DFT results

* Pt12Ga3Ge in P4/mmm: r2SCAN meta-GGA absorption of a small sphere in water (400 to 700 nm) 8.1 μm²/μm³, absorption of a small sphere in water (700 to 1350 nm) 2.3 μm²/μm³
* Au6Zn7 in R-3m: r2SCAN meta-GGA absorption of a small sphere in water (400 to 700 nm) 10 μm²/μm³, absorption of a small sphere in water (700 to 1350 nm) 3.0 μm²/μm³
* TaMoTe4 in Pmn21: r2SCAN+rVV10 absorption of a small sphere in water (400 to 700 nm) 10 μm²/μm³, absorption of a small sphere in water (700 to 1350 nm) 5.7 μm²/μm³
* CuTa2S4 in P3m1: r2SCAN+rVV10 absorption of a small sphere in water (400 to 700 nm) 5.9 μm²/μm³, absorption of a small sphere in water (700 to 1350 nm) 2.8 μm²/μm³
* CaIrZnSn in Cmc21: r2SCAN meta-GGA absorption of a small sphere in water (400 to 700 nm) 22 μm²/μm³, absorption of a small sphere in water (700 to 1350 nm) 5.3 μm²/μm³
* YAu8Zn4 in I4/mmm: r2SCAN meta-GGA absorption of a small sphere in water (400 to 700 nm) 23 μm²/μm³, absorption of a small sphere in water (700 to 1350 nm) 2.6 μm²/μm³
* Ca6Cu2Sn7 in C2/m: r2SCAN meta-GGA absorption of a small sphere in water (400 to 700 nm) 16 μm²/μm³, absorption of a small sphere in water (700 to 1350 nm) 7.2 μm²/μm³
* CaMgAg in P-62m: r2SCAN meta-GGA absorption of a small sphere in water (400 to 700 nm) 34 μm²/μm³, absorption of a small sphere in water (700 to 1350 nm) 2.6 μm²/μm³
* Ti2PdIn in P4/mmm: r2SCAN meta-GGA absorption of a small sphere in water (400 to 700 nm) 14 μm²/μm³, absorption of a small sphere in water (700 to 1350 nm) 5.3 μm²/μm³
* La2Rh2CuGe3 in Amm2: r2SCAN meta-GGA absorption of a small sphere in water (400 to 700 nm) 16 μm²/μm³, absorption of a small sphere in water (700 to 1350 nm) 6.4 μm²/μm³
* YRhSbO in P4/nmm: r2SCAN meta-GGA absorption of a small sphere in water (400 to 700 nm) 14 μm²/μm³, absorption of a small sphere in water (700 to 1350 nm) 6.9 μm²/μm³
* SmRhIn2 in Cmcm: r2SCAN meta-GGA absorption of a small sphere in water (400 to 700 nm) 15 μm²/μm³, absorption of a small sphere in water (700 to 1350 nm) 6.5 μm²/μm³
* Ca2Ga3Ge in Cm: r2SCAN meta-GGA absorption of a small sphere in water (400 to 700 nm) 11 μm²/μm³, absorption of a small sphere in water (700 to 1350 nm) 4.9 μm²/μm³
* PaHSeCl in R3m: r2SCAN+rVV10 absorption of a small sphere in water (400 to 700 nm) 2.1 μm²/μm³, absorption of a small sphere in water (700 to 1350 nm) 2.4 μm²/μm³
* Mg7Au2Ga in P3m1: r2SCAN meta-GGA absorption of a small sphere in water (400 to 700 nm) 13 μm²/μm³, absorption of a small sphere in water (700 to 1350 nm) 5.2 μm²/μm³
* Zr5Pd4Zn in P4/mmm: r2SCAN meta-GGA absorption of a small sphere in water (400 to 700 nm) 26 μm²/μm³, absorption of a small sphere in water (700 to 1350 nm) 4.8 μm²/μm³